[r2SCAN] Nb4N3 (I4/mmm), Cl migration by the interstitial mechanism, on the way Cl takes a site of N and pushes that atom out, at the highest saddle for diffusion in three dimensions, Cl next to 4 Nb and 2 N, host Nb/N displaced off the lattice sites: nearest Cl–Nb separation = 2.20 Å, nearest Cl–N separation = 2.50 Å, Cl offset from the closest perfect-lattice Nb position (a vacancy) = 1.44 Å, shortest Cl–V_N distance = 1.6 Å, jump length λ of the chlorine atom = 3.10 Å